Crystal; Space group; Case; Method; Remark; E_terrace − E_step (total energies at the most stable site of each kind, positive if the step is preferred) [eV]; Change in step formation energy per unit length when Pt moves from a terrace site to a step site [meV/Å]; log₁₀ of the step/terrace Boltzmann population ratio per site at 25 °C (lowest-energy site of each, dilute limit); log₁₀ of the step/terrace Boltzmann population ratio per site at 200 °C (lowest-energy site of each, dilute limit); log₁₀ of the step/terrace Boltzmann population ratio per site at 400 °C (lowest-energy site of each, dilute limit)
Cu; Fm-3m; solute Pt on the (100) surface, unreconstructed, with the step along [011], on the vicinal (9 -1 1) surface with terraces 11.4 Å wide, one Pt per 7.6 Å of step; r²SCAN+rVV10 on rescaled PBEsol geometries; this method missed its lab check; 0.24; -31; 4.0; 2.5; 1.8